Simulation summary

molybdenum tungsten sulfide (Mo2WS6) in Cm by SevenNet-l3i5+D3(BJ) (machine-learned potential) => enthalpy of mixing ΔH_mix from the R3m end members MoS2 and WS2 -4.883 meV per atom